First-principles data

At the HISS level, monoclinic ordered Hf$_{0.5}$Ti$_{2.5}$Rh$_{4}$In (P2/m) (remark: doubtful: it includes the strain energy of another functional's geometry) shows an energy of mixing from Hf3Rh4In and Ti3Rh4In in the R-3m structure of 12.8 meV/atom.